First-principles data

Compound & Symmetry & System & Functional & Remark & ρ$_{0λ}$ within the basal plane [10⁻¹⁶ Ω m²] & c-axis resistivity scaling figure of merit (ρ$_{0λ}$) [10⁻¹⁶ Ω m²] \\
\hline
Si$_{3}$C & R3m & external pressure of 5 GPa & DFT (r2SCAN) & doubtful: the k-mesh, or the interpolation on it, may be too coarse & 18.60 & 26.78 \\